DFT results

Task: estimate the r2SCAN+rVV10 result for SiH2Cl2 adsorbed on a free monolayer of MoSe2 (coverage 0.66 per nm², intact).
Answer: nearest nonbonded approach of adsorbate Si to surface Se 3.73 Å, largest change in Si–Cl bond distance upon adsorption 0.003 Å and largest change in Si–H bond distance upon adsorption 0.001 Å